Simulation summary

[rev-vdW-DF2] CNH* → NH* + C* on Pt(111) (remark: this method missed its lab check; the saddle has no imaginary mode on a rigid slab; a much lower path may exist): activation barrier from the adsorbed reactant = 1.92 eV
[optB88-vdW//rev-vdW-DF2] the reaction IrCl(CO)3* → Ir(CO)3* + Cl* on Ir(111) precovered with 7.8 O per nm², 1.03 nm² cell (remark: the same calculation in rev-vdW-DF2 missed its lab check on clean surfaces' barriers): activation barrier from the adsorbed reactant = 0.79 eV, energy of the transition state relative to the gas-phase reactant = -1.08 eV, energy of the transition state less that on the clean surface, both relative to the gas = 2.00 eV